## SnAu2U (space group I4/mmm)
DFT-r2SCAN results
formation energy: -0.44 eV/atom

## Sc3Ag2AsTe4 (space group R-3m)
DFT-r2SCAN results
volume: 25.1 Å³/atom